Calculated properties

compound	space group	system	theory	median free path (heat carriers) [nm]	median speed (heat carriers) [km/s]	median lifetime (heat carriers) [ps]
orthorhombic InSe	Pnnm, orthorhombic	T = 300 K	r²SCAN+rVV10	52	1.8	27
orthorhombic ordered BaSe0.2S0.8	Immm, orthorhombic	T = 300 K	r²SCAN+rVV10	72	1.9	30
rhombohedral TlBa3US6	R-3c, rhombohedral	T = 600 K	r²SCAN+rVV10	9.4	1.7	5.8
NiSnO3	R3c	at 300 K	r²SCAN+U	130	3.4	29